Calculated properties

With DFT-PBEsol, we obtain for a random distribution of Ar on the Ru sublattice of hexagonal Ru (P6₃/mmc, #194) (6.2 per 100 lattice sites) a typical Ar–Ar NN distance of 2.93 angstrom, a typical interatomic distance from argon to the closest ruthenium atom of 2.55 angstrom and a typical Ru–Ru NN distance of 2.57 angstrom.